DFT results

1. gas-phase dissociative electron attachment e⁻ + Si(tBu)F2 → Si(tBu)F + F⁻: PBE0-D3(BJ)//ωB97X-D3(BJ) (remark: not checked against measurements) thermodynamic threshold energy at 0 K 2.04 eV
2. GaN (wurtzite), Ge content 6.25% of cation sites, compensating cation vacancies 2.08% of cation sites, zero pressure, one Ga44Ge3N48 SQS: DFT-PBEsol (remark: not checked against measurements) static k value perpendicular to the c-axis at fixed strain 10.36, εzz (static, z ∥ c) at constant strain 11.35
3. hexagonal Ti2AlC (space group P63/mmc), V_C–H complex, H coordination: 6 Ti, incl. E_f(V_C) vs. elemental C, H source: H2 gas: r²SCAN+rVV10 on rescaled r²SCAN geometries (remark: not checked against measurements) solution energy without ZPE correction 2.62 eV, E_sol incl. r2SCAN ZPE 2.63 eV
4. gas-phase dissociative ionization e⁻ + TeMe(SMe) → TeMe⁺ + SMe + 2 e⁻: B2GP-PLYP-D3(BJ)//ωB97X-D3(BJ) (remark: not checked against measurements) thermodynamic threshold energy at 0 K 10.41 eV
5. gas-phase dissociation c-C5F10⁻ → C5F9 (SMILES F[C]1C(F)(F)C(F)(F)C(F)(F)C1(F)F) + F⁻, parent molecule: decafluorocyclopentane: ωB97M-V//ωB97X-D3(BJ) (remark: not checked against measurements) dissociation energy at 0 K 2.15 eV
6. dissociative electron capture by gaseous CH3OO to form the O2⁻ anion and neutral CH3, parent molecule: methylperoxyl radical: ωB97M-V//ωB97X-D3(BJ) (remark: not checked against measurements) thermodynamic threshold energy at 0 K 0.96 eV
7. amorphous multicomponent oxide with In, Ga and Zn cations in a mole ratio of 4:2:3, In atom (bonded to 6 O; 2.78 Å from the defect) at interstitial H (charge -1; as a hydroxyl; nearest metals In at 2.6 Å, In at 2.7 Å, In at 2.8 Å, In at 2.8 Å and Zn at 3.1 Å): DFT-r2SCAN (remark: not checked against measurements; a learned potential made the glass; it may ionize in a larger cell; metals trap two of the electrons, and in HSE06 such forms are almost never as stable as charge +1; includes a lasting rearrangement of the glass; without the cell's charged background, about 0.2 eV higher per unit of positive charge; with the core hole its sign may differ) initial-state In 1s binding energy relative to the average for indium in the defect-free film -0.47 eV, initial-state indium 1s core-electron binding energy minus that of the same atom without the defect -0.04 eV
8. gaseous [Sb(OtBu)3]2: PBE0-D3(BJ) molecular dipole moment 0.00 D, E(HOMO) -6.76 eV, computed H-L gap 6.24 eV, ZPE 1980.5 kJ mol⁻¹, standard molar entropy S°_m(298 K) 1064 J/(mol K), harmonic IR peak position of the most intense band 970 cm⁻¹
9. the reaction RhO2* → RhO* + O* on Rh(111): RPBE//rev-vdW-DF2 (remark: this method puts whole depositions too far uphill) energy of reaction with all species adsorbed separately 0.07 eV
10. tetragonal (P42/nmc) HfO2 with Sn on 6.25% of the cation sites, clamped to the polar phase's (111) plane at -2% biaxial strain, in its own lowest orientation, one quasi-random Hf30Sn2O64 cell: r²SCAN+rVV10 (remark: the tetragonal cell is distorted, and is tetragonal only on average) mean atomic charge of Sn from Bader analysis 2.58 e, mean atomic charge of Hf from Bader analysis 2.73 e, mean atomic charge of O from Bader analysis -1.36 e
11. cubic iridium (space group Fm-3m), substitutional Zn on the Ir site at the 1/2⟨110⟩ edge dislocation, slip vector 1/2⟨110⟩ on (111), line sense along ⟨112⟩, one defect per 9.4 Å of dislocation length: DFT-PBEsol (remark: the same calculation in r2SCAN missed its lab check in other metals) Eb to the dislocation, positive if attractive 0.57 eV
12. polar o-Hf0.5Zr0.5O2 co-doped with cation-site Gd (3.12%) and anion-site F (1.56%), zero stress, single Zr16Hf15GdO63F SQS cell, homogeneous polarization switching with polar and spacer layers interchanged: DFT-PBEsol (remark: the same calculation in r2SCAN+rVV10 missed its lab check; another path to the same state is lower; real films switch at far lower fields) intrinsic Ec from the steepest slope of the path (forward) 16.0 MV/cm, theoretical intrinsic coercivity from the steepest slope of the polarization-reversal path, backward 13.7 MV/cm
13. Cl2/Ge(100)-p(2×2), clean surface with buckled dimers, coverage 0.78 per nm², reacted: split into 2 × Cl (on Ge), 1 Cl-Cl bond opened: r²SCAN+rVV10 Bader charge of the adsorbate, summed over its original atoms -1.12 e, vacuum level shift upon adsorption 0.51 eV
14. (0001)-oriented 4H-SiC whose topmost Si atoms each carry one OH, tricarbonyl(trimethylenemethane)ruthenium adsorbed, A = 0.98 nm² per cell: transition-state theory on optB88-vdW//r²SCAN+rVV10 (remark: not checked against measurements; on the hexagonally stacked one of this polytype's two terraces) decadic logarithm of the molecular desorption rate constant in s⁻¹ at 150 °C 11.2, decadic logarithm of the molecular desorption rate constant in s⁻¹ at 250 °C 12.3, decadic logarithm of the molecular desorption rate constant in s⁻¹ at 350 °C 13.1
15. a-InGaO (In:Ga = 1:1), Ga atom (bonded to 5 O at 1.88 to 2.07 Å), non-defective cell, melt-quench realization 1: HSE06 on r²SCAN geometries (remark: such values missed their lab check; a learned potential made the glass) ⁷¹Ga QCC (C_Q) 16.7 MHz
16. amorphous multicomponent oxide with In, Ga and Zn cations in a mole ratio of 1:3:6, Ga atom (neighbours O at 1.78, 1.80 and 1.85 Å; H at 1.78 Å; nearest metal Zn at 3.04 Å; 1.78 Å from the defect) at an O vacancy holding one H (charge -1; as H on metal; the missing O was bonded to 1 Ga and 3 Zn; nearest metals Ga at 1.8 Å, Zn at 1.9 Å, Zn at 2.2 Å, Zn at 2.6 Å and Zn at 3.3 Å): DFT-r2SCAN (remark: such values missed their lab check; a learned potential made the glass; metals trap two of the electrons, and in HSE06 such forms are almost never as stable as charge +1) ⁷¹Ga QCC (C_Q) 27.5 MHz, quadrupole asymmetry parameter η 0.84